First-principles data

compound & symmetry & method & remark & total magnetic moment per atom [Bohr magnetons per atom] \\
\hline
triclinic iron titanium oxide Fe$_3$TiO$_6$ & #1 & r2SCAN+U & - & 0.4 \\
LiCo2O4 & P2/m & r2SCAN+U+rVV10 & - & 0.0 \\
monoclinic iron indium chromium selenide Fe$_2$InCrSe$_6$ & #11 & r2SCAN & the magnetic order is undecided & 0.3 \\
monoclinic B$_2$CuPS$_2$ & #9 & r2SCANh & - & 0.0 \\
CaTiF6 & R-3 & r2SCAN+U & - & 0.0 \\
monoclinic Ni$_3$S$_4$Se$_2$ & #14 & r2SCAN & - & 0.0 \\
thortveitite-type Mg2As2O7 & C2/m & r2SCAN+rVV10 & - & 0.0 \\
monoclinic cesium iron chloride Cs$_3$FeCl$_5$ & #11 & r2SCAN+U+rVV10 & - & 0.0 \\
hexagonal rhodium iridium boride Rh$_6$IrB$_3$ & #186 & r2SCAN & - & 0.0 \\
monoclinic barium strontium mercury oxide BaSrHg$_2$O$_4$ & #10 & HSEsol & - & 0.0 \\
rhombohedral copper cobalt oxide Cu$_5$Co$_3$O$_8$ & #166 & r2SCAN & - & 0.0 \\
orthorhombic cesium ruthenium oxide Cs$_3$RuO$_4$ & #44 & r2SCAN+rVV10 & - & 0.0 \\